Calculated properties

| Compound | Space group | System | Theory | Remark | Result | expt. |
|---|---|---|---|---|---|---|
| quartz (SiO₂) | P3₁21, #152 | (0001) surface, 7.4 Å thick film | DFT (PBE) | - | γ_surf 2.22 J m⁻² | SiO2 (quartz, P3121): mean surface energy = 0.78 J/m² (powder) |
| Mg2CdZnO4 | R3m | (11-20) surface, 6.2 Å film | PBE+D3(BJ) | - | electron affinity χ 3.87 eV | - |
| Ga3N2As | I-4m2 | (100) surface, 3.5 Å film | PBE+D3 | doubtful: it includes the strain energy of another functional's geometry | γ_surf 0.64 J m⁻² | - |
| In5GaAl2P6Sb2 | Pm | - | MACE-MPA-0+D3(BJ) (machine-learned potential) | - | longitudinal acoustic velocity (polycrystalline average) 4.569 km s⁻¹; transverse elastic wave velocity in the polycrystal 2.186 km s⁻¹; Debye temperature (elastic) 248.8 K | - |
| GaAlWO₆ | P-42₁m, #113 | (1 0 0) surface, 4.6 Å thick film | DFT (PBE) | - | VBM depth below vacuum 7.65 eV | - |
| SnPbGe₂Si₂ | P1, #1 | - | vdW-DF-C09 | - | V/N 26.7 Å3/atom | - |
| PtCo₂Si₆ | Immm, #71 | (0 0 1) surface, 11.5 Å thick film | DFT (r2SCAN) | - | work function φ 4.98 eV | - |
| GeSiO4 | C2 | neutral F interstitial, 36-atom cell | DFT (r2SCAN) | - | maximum host-atom displacement 0.471 Å | - |